First-principles data

the gas-phase reaction Cr(CO)5(SMe2) → Cr(CO)4(SMe2) + CO was studied in PBE0-D3(BJ), where its Cr-C bond length to the leaving ligand in the reactant equals 1.888 Å, its total Wiberg-Mayer bond order to the leaving ligand equals 0.78, its inverse compliance constant of the breaking bond equals 236 N/m, its net Bader charge on the leaving group in the reactant equals -0.23 e and its bond snapping energy (electronic, unrelaxed fragments) equals 188 kJ mol⁻¹.

the gas-phase reaction Cr(CO)5(PEt3) → Cr(CO)4(PEt3) + CO was studied in PBE0-D3(BJ), where its Cr-C bond length to the leaving ligand in the reactant equals 1.873 Å, its total Wiberg-Mayer bond order to the leaving ligand equals 0.81, its inverse compliance constant of the breaking bond equals 260 N/m, its net Bader charge on the leaving group in the reactant equals -0.27 e and its bond snapping energy (electronic, unrelaxed fragments) equals 213 kJ mol⁻¹.

the gas-phase reaction Cr(CO)6 → Cr(CO)5 + CO was studied in PBE0-D3(BJ), where its Cr-C bond length to the leaving ligand in the reactant equals 1.891 Å, its total Wiberg-Mayer bond order to the leaving ligand equals 0.76, its inverse compliance constant of the breaking bond equals 241 N/m, its net Bader charge on the leaving group in the reactant equals -0.19 e and its bond snapping energy (electronic, unrelaxed fragments) equals 199 kJ mol⁻¹.

the gas-phase reaction Cr(CO)3 → Cr(CO)2 + CO was studied in PBE0-D3(BJ) (remark: a ground state's spin is unsure), where its Cr-C bond length to the leaving ligand in the reactant equals 1.970 Å, its total Wiberg-Mayer bond order to the leaving ligand equals 0.74, its inverse compliance constant of the breaking bond equals 175 N/m, its net Bader charge on the leaving group in the reactant equals -0.31 e and its bond snapping energy (electronic, unrelaxed fragments) equals 152 kJ mol⁻¹.